First-principles data

Compound; Space group; Case; Method; Frequency at 50% cumulative lattice thermal conductivity [cm⁻¹]; Frequency at 90% cumulative lattice thermal conductivity [cm⁻¹]
Nd3AgSiSe7; P63, hexagonal; at T = 600 K; r2SCAN+rVV10; 36; 81
Gd2Cl3 (gadolinium chloride); C2/m, monoclinic; at T = 600 K; r2SCAN+rVV10; 41; 90
Ba2Ca2Sb2O; I4/mmm, tetragonal; at T = 600 K; r2SCAN+rVV10; 42; 155
MgCd3Te4; I-42m; at 300 K; r2SCAN+rVV10; 22; 52
AgTeO4; P21/c; at 300 K; r²SCAN; 69; 170
SrGa4O7 (strontium gallium oxide); C2/c, monoclinic; at T = 600 K; r²SCAN; 53; 201
half-Heusler HoAuSn; -; at T = 300 K; r²SCAN; 45; 116
CuCo3Sn2S8 (copper cobalt tin sulfide); Imm2, orthorhombic; at T = 300 K; r²SCAN; 46; 99
YNi2SbO6; R3, rhombohedral; at T = 600 K; r2SCAN+U; 66; 143
gallogermanate iodide sodalite (Na4Ga3Ge3O12I); -; at T = 600 K; r²SCAN; 33; 130
Na3Ca3AlP4 (sodium calcium aluminum phosphide); P63mc, hexagonal; at T = 600 K; r²SCAN; 48; 177
SrMn2AsP; I4mm, tetragonal; at T = 600 K; r²SCAN; 58; 161